First-principles data

Task: estimate the r²SCAN with semicore states result for an In atom (bonded to 6 O at 2.09 to 2.31 Å) in amorphous InGaZnO4 cooled from the melt at 3 K/ps (pristine, quenched model 2) (remark: such values missed their lab check, which had only other elements; a learned potential made the glass).
Answer: quadrupole coupling C_Q of ¹¹⁵In -191 MHz